First-principles data

At the HISS level, NiS2 [P63mc] (-3.6% uniaxial strain along [11-20]) shows a DOS within ~0.2 eV of EF of 0.132 states/eV per atom.